DFT results

MgPdAl2 [Cmcm] by r2SCAN → ρ 4.48 g/cm3, atomization energy per atom 3.79 eV per atom, total density of states (TDOS) at EF 0.28 per eV per atom
ScUF8 [P-4] by r2SCAN+U → ρ 6.20 g/cm3, energy relative to competing phases 64 meV/atom
ordered ZrBr₀.₅Cl₂.₅ [Amm2] by r2SCAN+rVV10 → ρ 3.36 g/cm3, energy relative to competing phases 6 meV/atom, atomization energy per atom 4.52 eV per atom
GdO(OH) [Pmn21] by r2SCAN+rVV10 → ρ 7.01 g/cm3, energy relative to competing phases 31 meV/atom, atomization energy per atom 5.88 eV per atom
Mg₁₀Ba₃Cs₄P₁₀ [R-3m] by LAK → ρ 3.21 g/cm3, energy relative to competing phases 70 meV/atom
InNa₅O₄ [Pmmn] by PBE → ρ 3.07 g/cm3, energy relative to competing phases -25 meV/atom, atomization energy per atom 3.41 eV per atom
Ti₂CrO₆ [P4₂/mnm] by PBE → ρ 4.36 g/cm3, energy relative to competing phases 73 meV/atom, atomization energy per atom 6.31 eV per atom, total density of states (TDOS) at EF 0.32 per eV per atom
Ag₃CsTe₂ [C2/m] by r2SCAN+rVV10 → ρ 6.70 g/cm3, energy relative to competing phases -22 meV/atom, atomization energy per atom 3.03 eV per atom
ThBa₂O₄ [Pbam] by r2SCAN+rVV10 → ρ 7.10 g/cm3, energy relative to competing phases -14 meV/atom, atomization energy per atom 6.62 eV per atom
MnLu₃NaF₁₂ [P3] by r2SCAN → ρ 6.83 g/cm3, energy relative to competing phases 9 meV/atom, atomization energy per atom 5.60 eV per atom
K₂CsP [Fm-3m] by r2SCAN+rVV10 → ρ 3.09 g/cm3, energy relative to competing phases -4 meV/atom, atomization energy per atom 1.90 eV per atom
KFeF4 [Cmcm] by r2SCAN → ρ 3.11 g/cm3, energy relative to competing phases -14 meV/atom, atomization energy per atom 4.33 eV per atom
NiRuF6 [R-3] by r2SCAN+U → ρ 4.70 g/cm3, energy relative to competing phases -33 meV/atom
Ag3NiF6 [P-1] by r2SCAN+U → ρ 6.21 g/cm3
PtLi₂Ge [F-43m] by r2SCAN → ρ 8.67 g/cm3, atomization energy per atom 3.84 eV per atom, total density of states (TDOS) at EF 0.32 per eV per atom
Mn₂O₃ [Iba2] by r2SCAN+rVV10 → ρ 5.10 g/cm3, energy relative to competing phases 64 meV/atom, atomization energy per atom 5.15 eV per atom [expt.: Mn2O3 (bixbyite, Ia-3): density 5.1 g/cm³; Mn2O3 (phase not stated): cohesive energy 2267.9 kJ/mol (298 K)]